Simulation summary

Crystal	Space group	System	Method	Remark	Result
4H-silicon carbide	P63mc, hexagonal	silicon-site arsenic adjacent to silicon-site magnesium, 4H polytype, charge 0, spin 1/2, on the quasi-cubic site of Si and the quasi-cubic site of Si, about C1 symmetry, nucleus: C with 3 Si at 1.85 to 1.87 Å and 1 Mg at 2.17 Å, with the most spin	HSE06	-	A_iso(¹³C) 47.9 MHz; ¹³C anisotropic hyperfine parameter b (A∥ = a + 2b) 52.9 MHz; Voronoi atomic spin population ρ 0.565 electrons; PAW-sphere s spin population of the atom 0.017 electrons; Np↑ − Np↓ in the atom's PAW sphere 0.298 electrons
diamond (carbon)	-	nitrogen at a substitutional site adjacent to sulfur at a substitutional site, charge 0, spin 1/2, about Cs symmetry, nucleus: C with 4 C at 1.54 to 1.56 Å, 2.47 Å from the atom with the most spin, mean of 2 alike	r2SCAN on HSE06 geometries	this charge is never the stable one; in a test radical the isotropic part was over 25% off the all-electron value	A_iso(¹³C) 52.3 MHz; ¹³C anisotropic hyperfine parameter b (A∥ = a + 2b) 0.45 MHz